compound  symmetry  system  functional  remark  result
glaserite-type Rb1.5Na0.5RuO4  -  substitutional Cl impurity at the O site (2-fold site), 1-in-24 replacement  DFT (PBEsol)  -  net spin moment of the cell 13 μB
ordered In0.75Ga0.25Se  R3m, rhombohedral  neutral missing Ga atom, supercell size: 32 atoms  PBEsol+D3  doubtful  net spin moment of the cell 0.953 μB
InSbCl6  P312, trigonal  neutral missing Cl atom, supercell size: 24 atoms  rVV10  -  net spin moment of the cell 1 μB; largest spin moment on one atom 0.244 μB
triclinic CaSi2O5  -  substitutional Bi impurity at the Si site (site 2 of 5), 1-in-8 replacement  r2SCAN+D3(BJ)-ATM  -  net spin moment of the cell 1 μB; largest spin moment on one atom 0.165 μB